DFT results

HSE06 gives LaBiAl₂O₆ (lanthanum bismuth aluminum oxide) in Imm2, #44 (remark: doubtful: the result may owe much to the strain of another method's geometry) a computed energy band gap of 4.71 eV.

HSE06 gives Ge1 Mo4 Sn3 in P4̄3m, #215 a computed energy band gap of 0.00 eV.

PBEsol gives Be1 Br1 Cl2 Cs1 in Cc, #9 (-2.4% uniaxial strain along [100]) a static dielectric constant of 5.4.

WC predicts that As1 Bi1 Cd1 O6 Sr1 in R3, #146 has a computed Eg (direct) of 2.539 eV.